DFT results

[PET-OMat-S (machine-learned potential)] Ag1 As3 Si2 (space group No. 9): bulk modulus B_0 = 62 GPa
[DFT-PBEsol] Ba1 Cs1 H3 (space group No. 221): bulk modulus B_0 = 17 GPa
[MACE-MPA-0 (machine-learned potential)] Cd2 Cs1 Li2 Rb1 Te4 (space group No. 21): bulk modulus B_0 = 16 GPa
[DFT-PBEsol] Ir2 Ta1 (space group No. 227): bulk modulus B_0 = 322 GPa
[PET-OMat-S (machine-learned potential)] BaBe2NiB2O6F2 (space group P-3): bulk modulus B_0 = 104 GPa
[DFT-r2SCAN] SrPbH6 (space group R-3): bulk modulus B_0 = 31 GPa
[MACE-MPA-0 (machine-learned potential)] LiZrNiIn (space group P-43m): bulk modulus B_0 = 81 GPa
[r²SCAN+rVV10] Sc2SeTe2 (space group R-3m): bulk modulus B_0 = 33 GPa
[DFT-r2SCAN] Ir3 Mg4 Pd3 Ta2 (space group No. 123): bulk modulus B_0 = 140 GPa
[DFT-PBEsol] Bi2 Hf2 Ni1 Ru1 (space group No. 122): bulk modulus B_0 = 133 GPa
[PET-OMat-S (machine-learned potential)] CsTiSe2 (space group C2/c): bulk modulus B_0 = 11 GPa
[MACE-MPA-0 (machine-learned potential)] As1 In6 N1 P4 (space group No. 156): bulk modulus B_0 = 65 GPa
[DFT-PBEsol] Na2 Pd1 Se2 (space group No. 36): bulk modulus B_0 = 35 GPa
[PET-OMat-S+D3(BJ) (machine-learned potential)] Cu2 Se3 Si1 (space group No. 9): bulk modulus B_0 = 72 GPa
[SevenNet-0 (machine-learned potential)] Co1 Os3 V4 (space group No. 123): bulk modulus B_0 = 267 GPa
[DFT-PBEsol] Ag1 Bi1 Ca2 S4 (space group No. 10): bulk modulus B_0 = 67 GPa
[PET-OMat-S (machine-learned potential)] Ca3 Ga1 (space group No. 123): bulk modulus B_0 = 24 GPa
[SevenNet-l3i5 (machine-learned potential)] Ga2SSeTe (space group Cm): bulk modulus B_0 = 24 GPa
[DFT-PBEsol] Ag4 Sc5 Sn1 (space group No. 123): bulk modulus B_0 = 88 GPa
[PET-MAD-S 1.6 (machine-learned potential)] F5 Mg1 Sb1 (space group No. 2), keeping the MgAuF₅ lattice: bulk modulus B_0 = 38 GPa
[PET-OMAD-S (machine-learned potential)] Cu1 H1 Se1 (space group No. 40): bulk modulus B_0 = 47 GPa
[DFT-r2SCAN] Al1 Mn1 Nb1 Ni1 (space group No. 216), keeping the NbMnIrAl lattice: bulk modulus B_0 = 109 GPa
[rigid-ion Morse (force field)] Ca1 Ge1 O4 Sr1 (space group No. 63): bulk modulus B_0 = 144 GPa
[PET-MAD-S 1.6 (machine-learned potential)] Ge3 La4 Li4 Si1 (space group No. 5), keeping the La₄Zn₄SiGe₃ lattice: bulk modulus B_0 = 50 GPa